Simulation summary

Task: estimate the r2SCAN+rVV10 result for an AlN(10-10) slab with 1.1 HCl per nm² adsorbed on its originally bare surface (simulation cell with a 0.93 nm² cross-section parallel to the surface) (remark: from a provisional projection).
Answer: mean ICOHP in the starting surface of the aluminum–nitrogen back bonds that remain intact, surface Al subsequently bonded to 1 added Cl -6.41 eV and back-bond strength as mean ICOHP after modification, intact Al–N bonds of surface Al bonded to 1 added Cl -5.30 eV

Q: What does r2SCAN+rVV10 give for β-Si₃N₄(10-10) with 4.5 HCl/nm² adsorbed on the bare surface (simulation cell with a 1.32 nm² cross-section parallel to the surface) (remark: a rebuilt layer, which a real surface needn't reach; from a provisional projection)?
A: The mean ICOHP in the starting surface of the silicon–nitrogen back bonds that remain intact, surface Si subsequently bonded to 1 added Cl is -9.27 eV and the back-bond strength as mean ICOHP after modification, intact Si–N bonds of surface Si bonded to 1 added Cl is -8.11 eV.